Simulation summary

[r²SCAN on r²SCAN+rVV10 geometries] a free-standing (001) film of 6 cation layers cut from α-PbO2-type (Pbcn) TiO2, indexed on a 4.5 × 5.5 × 4.9 Å cell, bare (remark: not checked against measurements; these methods wrongly put other TiO2 phases below rutile): formation energy from the bulk rutile polymorph (P42/mnm) = 319.1 meV per cation, energy of the parent bulk crystal relative to bulk rutile (P42/mnm) = -19.5 meV per cation